Computed values

1. thermally activated ALD of HfSi on the (210) plane of HfSi terminated by silicon (cell edges a > c > b), dosing HfI4 and then SiH2Cl2, doses: 10 Pa for 2 s then 100 Pa for 10 s, with 5 s purges: a mean-field microkinetic model on r2SCAN+rVV10//rev-vdW-DF2 (worse than guessing on published processes) (remark: this model missed its lab check; some by-products' volatility is assumed; no growth of HfSi; that may be false, as this functional puts deposition too far uphill) net number of Hf atoms deposited per unit area per cycle at 100 °C 0.00 atoms/nm², net number of Si atoms deposited per unit area per cycle at 100 °C 0.00 atoms/nm², net number of Hf atoms deposited per unit area per cycle at 200 °C 0.00 atoms/nm², net number of Si atoms deposited per unit area per cycle at 200 °C 0.00 atoms/nm², net number of Hf atoms deposited per unit area per cycle at 300 °C 0.00 atoms/nm², net number of Si atoms deposited per unit area per cycle at 300 °C 0.00 atoms/nm²